Ce₃PbSn₆ in Cmmm, no. 65 was studied in r2SCAN, where its size of the spin moment per cerium atom with spin-orbit interaction included equals 0.96 Bohr magnetons.
EuPuF₆ in R-3m, no. 166 was studied in r²SCAN+U, where its size of the spin moment per europium atom with spin-orbit interaction included equals 6.25 Bohr magnetons, its size of the spin moment per plutonium atom with spin-orbit interaction included equals 3.87 Bohr magnetons and its net μ_spin (SOC) equals 10.84 μB per formula unit.
Within r2SCAN, VIr₄Ga₃ in I4/mmm, no. 139 is found to have a size of the spin moment per vanadium atom with spin-orbit interaction included of 0.24 Bohr magnetons and a net μ_spin (SOC) of 0.21 μB per formula unit.
K₂PuCl₅ in Pnma, no. 62 was studied in r²SCAN+rVV10, where its size of the spin moment per plutonium atom with spin-orbit interaction included equals 4.56 Bohr magnetons and its net μ_spin (SOC) equals 4.86 μB per formula unit.
GdRhI in P-3m1, no. 164 was studied in r²SCAN+rVV10, where its size of the spin moment per gadolinium atom with spin-orbit interaction included equals 7.03 Bohr magnetons.
Ra2U2O7 in Imma was studied in r²SCAN+U, where its size of the spin moment per uranium atom with spin-orbit interaction included equals 0.82 Bohr magnetons.
Within r²SCAN+U, Ti₂SnTaO₈ in Cmmm, no. 65 is found to have a size of the spin moment per titanium atom with spin-orbit interaction included of 0.34 Bohr magnetons.
TlBiCoF₆ in P3, no. 143 was studied in r²SCAN+U, where its size of the spin moment per cobalt atom with spin-orbit interaction included equals 2.63 Bohr magnetons and its net μ_spin (SOC) equals 3.00 μB per formula unit.
Within r2SCAN, CsLiPuO₃ in P2₁/m, no. 11 is found to have a size of the spin moment per plutonium atom with spin-orbit interaction included of 3.33 Bohr magnetons and a net μ_spin (SOC) of 3.86 μB per formula unit.
Bi₂ZnMnO₆ in P4mm, no. 99 was studied in r²SCAN+U, where its size of the spin moment per manganese atom with spin-orbit interaction included equals 2.43 Bohr magnetons.
Within r2SCAN, PuGe3 in Pm-3m is found to have a size of the spin moment per plutonium atom with spin-orbit interaction included of 4.58 Bohr magnetons.
Within r²SCAN+U+rVV10, CoSb2F8 in C2/m is found to have a size of the spin moment per cobalt atom with spin-orbit interaction included of 2.61 Bohr magnetons and a net μ_spin (SOC) of 3.00 μB per formula unit.
Within r2SCAN, Mn₂Pt₃Cu₃ in Pmmm, no. 47 is found to have a size of the spin moment per manganese atom with spin-orbit interaction included of 4.02 Bohr magnetons.
Within r²SCAN+rVV10, Na2MnTi2Te6 in C2/m is found to have a size of the spin moment per manganese atom with spin-orbit interaction included of 4.26 Bohr magnetons, a size of the spin moment per titanium atom with spin-orbit interaction included of 0.36 Bohr magnetons and a net μ_spin (SOC) of 5.05 μB per formula unit.
Hf₃Fe₈Sn in R3m, no. 160 was studied in r2SCAN, where its size of the spin moment per hafnium atom with spin-orbit interaction included equals 0.57 Bohr magnetons, its size of the spin moment per iron atom with spin-orbit interaction included equals 2.49 Bohr magnetons and its net μ_spin (SOC) equals 16.01 μB per formula unit.
Ni₆IrCu₂ in C2/m, no. 12 was studied in r2SCAN, where its size of the spin moment per iridium atom with spin-orbit interaction included equals 0.33 Bohr magnetons and its net μ_spin (SOC) equals 3.85 μB per formula unit.
Within r²SCAN+rVV10, Pu2Br4F in R-3m is found to have a size of the spin moment per plutonium atom with spin-orbit interaction included of 4.51 Bohr magnetons and a net μ_spin (SOC) of 10.73 μB per formula unit.
Tl₃U₃VS₈ in R-3m, no. 166 was studied in r²SCAN+rVV10, where its size of the spin moment per uranium atom with spin-orbit interaction included equals 2.02 Bohr magnetons, its size of the spin moment per vanadium atom with spin-orbit interaction included equals 2.31 Bohr magnetons and its net μ_spin (SOC) equals 9.63 μB per formula unit.
RbLiPaS₃ in Cmcm, no. 63 was studied in r²SCAN+rVV10, where its size of the spin moment per protactinium atom with spin-orbit interaction included equals 0.85 Bohr magnetons.
Within r2SCAN, AgAuF₇ in Pnma, no. 62 is found to have a size of the spin moment per silver atom with spin-orbit interaction included of 0.43 Bohr magnetons.
Co₃Pd₃Pt₂ in Cmmm, no. 65 was studied in r2SCAN, where its size of the spin moment per cobalt atom with spin-orbit interaction included equals 2.24 Bohr magnetons, its size of the spin moment per palladium atom with spin-orbit interaction included equals 0.30 Bohr magnetons, its size of the spin moment per platinum atom with spin-orbit interaction included equals 0.42 Bohr magnetons and its net μ_spin (SOC) equals 8.07 μB per formula unit.
Cm₄Si₃S₁₂ in R3c, no. 161 was studied in r2SCAN, where its Cm spin moment magnitude (with SOC) equals 6.57 Bohr magnetons.
MgNi₁₄Ir in Amm2, no. 38 was studied in r2SCAN, where its size of the spin moment per iridium atom with spin-orbit interaction included equals 0.46 Bohr magnetons and its net μ_spin (SOC) equals 10.06 μB per formula unit.
MgMnI₄ in R-3m, no. 166 was studied in r²SCAN+U+rVV10, where its size of the spin moment per manganese atom with spin-orbit interaction included equals 4.63 Bohr magnetons and its net μ_spin (SOC) equals 5.00 μB per formula unit.
ZrTiTe₃ in Cmc2₁, no. 36 was studied in r²SCAN+rVV10, where its size of the spin moment per zirconium atom with spin-orbit interaction included equals 0.27 Bohr magnetons, its size of the spin moment per titanium atom with spin-orbit interaction included equals 1.18 Bohr magnetons and its net μ_spin (SOC) equals 1.95 μB per formula unit.
K₃Ca₂WO₆ in C2/m, no. 12 was studied in r²SCAN+U, where its size of the spin moment per tungsten atom with spin-orbit interaction included equals 0.42 Bohr magnetons.
PbTiS₂ in R-3m, no. 166 was studied in r2SCAN, where its size of the spin moment per titanium atom with spin-orbit interaction included equals 0.26 Bohr magnetons and its net μ_spin (SOC) equals 0.36 μB per formula unit.
Within r²SCAN+rVV10, Rb₂NpI₄Cl₂ in C2/m, no. 12 is found to have a size of the spin moment per neptunium atom with spin-orbit interaction included of 2.77 Bohr magnetons.
Na₃NiSn₃O₈ in R-3m, no. 166 was studied in r²SCAN+U, where its size of the spin moment per nickel atom with spin-orbit interaction included equals 1.69 Bohr magnetons.
TaFeNiAl in F-43m was studied in r2SCAN, where its size of the spin moment per iron atom with spin-orbit interaction included equals 1.39 Bohr magnetons, its size of the spin moment per nickel atom with spin-orbit interaction included equals 0.68 Bohr magnetons and its net μ_spin (SOC) equals 1.99 μB per formula unit.
Na₂CeYTe₄ in P2/m, no. 10 was studied in r²SCAN+rVV10, where its size of the spin moment per cerium atom with spin-orbit interaction included equals 1.03 Bohr magnetons.
Within r2SCAN, CoPt₄Zn in P4/mmm, no. 123 is found to have a size of the spin moment per cobalt atom with spin-orbit interaction included of 2.23 Bohr magnetons and a net μ_spin (SOC) of 2.72 μB per formula unit.